First-principles data

* Hg2 Mg2 Se1 Te3 (space group #6): r²SCAN directionally averaged hole effective mass (harmonic mean) 0.424 m0, G_Hill 14.45 GPa, VRH Young's modulus 38.78 GPa, energy relative to the composition-weighted average of MgHgTe2 and MgHgSe2 in their Pmn21 forms -11.77 meV atom⁻¹, ν_VRH 0.342, polycrystalline longitudinal sound velocity 3.221 km/s
* Cr1 La2 O6 (space group #15), (001) face, film 8.0 angstroms in thickness: GGA-PBEsol electron affinity χ 3.02 eV
* Al2 Co1 Cu1 Ru2 (space group #123), (110) face, film 4.1 angstroms in thickness: HSE (remark: doubtful: it includes the strain energy of another functional's geometry) γ_surf 1.71 J/m2
* suredaite (PbSnS3): HISS computed bandgap energy 1.74 eV; vs lab value: band gap 1.05 eV (orthorhombic)
* Al1 Co1 Mn2 (space group #216), point defect In(Co), 1-in-8 replacement: r²SCAN (remark: doubtful) ΔE_sub 0.95 eV
* Fe1 Ni5 (space group #65), (010) face, film 20.8 angstroms in thickness: HSE computed bandgap energy 0.00 eV
* Ca2 Cu3, (10-10) slab, ca. 11 Å thick, outermost calcium exchanged for europium: r²SCAN (remark: doubtful) density of states within about 0.2 eV of the Fermi energy 0.535 states/eV per atom
* scheelite-type SrMoO4, point defect Ir(Sr), 1-in-4 replacement: vdW-DF-cx net spin magnetisation per cell 1 μB, largest on-site spin moment 0.700 μB